Task: estimate the r2SCAN result for orthorhombic Y₄Co (space group Fdd2, no. 43) (remark: the magnetic order is undecided).
Answer: max. atomic moment 0.13 μB, saturation magnetic polarisation Js 0.07 T, Fermi-level spin polarization magnitude 44 % and ferromagnetic stabilization energy relative to the lowest competing magnetic order 2 meV per magnetic atom

Q: What does r2SCAN give for tetragonal Na₄OCl₂ (space group I4/mmm, no. 139)?
A: The shear modulus G is 19 GPa and the elastic modulus is 47 GPa.

Q: What does r2SCAN give for cubic ordered Ge₀.₁₂₅Si₀.₈₇₅ (space group P4̄3m, no. 215)?
A: The Debye velocity vD is 5.46 km s⁻¹, the longitudinal sound velocity along the fastest direction is 8.57 km s⁻¹, the minimum sound velocity over all directions is 4.35 km s⁻¹, the longitudinal acoustic impedance of the polycrystalline aggregate is 22.4 MRayl and the Cahill minimum thermal conductivity κ_min at 300 K is 1.09 W/m·K.

Task: estimate the r2SCAN result for the (1 0 0) face of orthorhombic Ba₂Sb₂O₇ (space group Imma, no. 74).
Answer: surface energy per unit area 1.55 J/m²